First-principles data

formula; case; theory; remark; infrared intensity gained (per cell, as that of one line of the same height) [km/mol]
hydroxylated α-cristobalite SiO2(101) (single silanols, 4.9 OH/nm²); "gain peak (mostly the O-H stretch of hydrogen-bonded OH bonded to Si; the lower in wavenumber of 2 such) in the infrared difference spectrum (after less before, reacting groups only, field normal to the surface, 20 cm-1 line width) of the step O-H* + Hf(OMe)4 → O-Hf(OMe)3* + MeOH, 1.6 nm² cell"; r2SCAN+rVV10; "not checked against measurements; the product may have lower forms"; 150
2×1-reconstructed (100) face of silicon with one hydrogen atom chemisorbed on every dimer atom; gain peak (mostly the antisymmetric C-H stretch of CH2 bonded to C and Si) in the infrared difference spectrum (after less before, reacting groups only, field normal to the surface, 20 cm-1 line width) of the step Si-H* + Si(nPr)Cl3 → Si-Si(nPr)Cl2* + HCl, 1.2 nm² cell; r2SCAN+rVV10; "not checked against measurements; this method's intensities are noisy on Si and Ge, and weak ones by twofold or more; the product may have lower forms"; 1.3